single oxygen vacancy with 2 extra H near the amorphous SiO2/amorphous InGaZnO4 heterointerface (model 2), 5.7 Å deep in a-SiO2, measured from interface 2; HSE06 (remark: one site in one model; the passivant doesn't stay bonded at the defect; includes a wider rearrangement of the stack; an unsure charge correction; not checked against measurements); energy released on binding 2 free H atoms, for E_F = E_VBM of amorphous InGaZnO4: 10.26 eV; energy released on binding 2 free H atoms, for E_F at mid-gap of amorphous InGaZnO4: 7.64 eV